Calculated properties

r²SCAN predicts that CsTlCuF$_{6}$ [Imma] has a hole effective mass along the c axis of 1.8 m_e and a b-axis hole effective mass of 2.6 m_e.

r2SCAN+rVV10 predicts that matlockite-type CaIF has a valence-band hole effective mass within the ab plane of 0.59 m_e.

r²SCAN gives Cd$_{2}$PtO$_{4}$ [Pbam] a hole effective mass along the a axis of 1.1 m_e, a b-axis hole effective mass of 1.2 m_e and a hole effective mass along the c axis of 1.6 m_e.

r2SCAN+rVV10 gives gamma-GeTe a b-axis hole effective mass of 0.036 m_e, a hole effective mass along the c axis of 0.11 m_e and a hole effective mass along the a axis of 0.16 m_e. Measurements on GeTe (R3m) find a hole mass of 0.3 m_e (2e+20 carriers per cm³, density-of-states).

r2SCAN+U gives Li$_{2}$FeO$_{3}$ [C2] a b-axis hole effective mass of 4.2 m_e and a hole effective mass along the a axis of 6.8 m_e.

r2SCAN+rVV10 gives C5H11Cl2O3V [P-1] a m* of holes at 17° from the normal to (100) of 8.0 m_e, a hole mass 13° off the c-axis of 26 m_e and a hole effective mass m$_{h}$* at 13° from [010] of 44 m_e.

r2SCAN+U gives MnV3(PO4)4 [Pm] a hole effective mass along the a axis of 3.4 m_e and a b-axis hole effective mass of 3.7 m_e.

r²SCAN gives Na2Pt(BO3)2 [R-3] a valence-band hole effective mass within the ab plane of 3.1 m_e and a hole effective mass along the c axis of 2.6 m_e.

r2SCAN+U gives TlUBr$_{5}$ [C2/c] a b-axis hole effective mass of 9.5 m_e, a hole effective mass along the a axis of 13 m_e and an out-of-plane hole effective mass (⊥ ab) of 49 m_e.

r2SCAN+U+rVV10 gives KHgMnBr$_{5}$ [C2/c] a m$_{h}$* along [101] of 4.3 m_e, a m$_{h}$* along [10$\bar{1}$] of 5.3 m_e and a b-axis hole effective mass of 19 m_e.

r2SCAN+rVV10 predicts that C$_{14}$H$_{12}$O$_{3}$ [P$\bar{1}$] has a m$_{h}$* (13° from b*) of 4.7 m_e and an effective mass of holes at 6° to the a-axis of 16 m_e.

r2SCAN+rVV10 predicts that C$_{9}$H$_{3}$BrOS$_{2}$ [P$\bar{1}$] has a m$_{h}$* along [1$\bar{1}$0] of 9.6 m_e and a hole effective mass along a direction 9° from [11$\bar{1}$] of 44 m_e.

r2SCAN+rVV10 gives C7H5N5O3 [Pnma] a hole effective mass along the c axis of 5.4 m_e, a b-axis hole effective mass of 6.9 m_e and a hole effective mass along the a axis of 15 m_e.

r2SCAN+rVV10 gives C$_{16}$H$_{18}$ClN$_{3}$O$_{2}$ [P$\bar{1}$] an effective mass of holes at 4° to the a-axis of 3.8 m_e.

r2SCAN+rVV10 predicts that C$_{14}$H$_{12}$Cl$_{2}$O$_{2}$ [P$\bar{1}$] has a hole effective mass along the a axis of 1.0 m_e.

r2SCAN+rVV10 gives RbIn$_{4}$I$_{5}$ [I4/m] a valence-band hole effective mass within the ab plane of 0.76 m_e and a hole effective mass along the c axis of 0.29 m_e.